Task: estimate the rev-vdW-DF2 result for Cu(CH3N(CH3)CH2C(CH3)O)(dmap) adsorbed on Al/Cu-terminated η2-CuAl(001) (axes b < c < a) (dmap: 1-dimethylamino-2-propoxide).
Answer: d(Cu_ads–Al_surf), shortest 2.42 Å, shortest Cu(adsorbate)–Cu(surface) bond length 2.59 Å, d(O_ads–Al_surf), shortest 1.79 Å, d(N_ads–Al_surf), shortest 2.20 Å, d(C_ads–Cu_surf), shortest 2.17 Å and d(C_ads–Al_surf), shortest 2.52 Å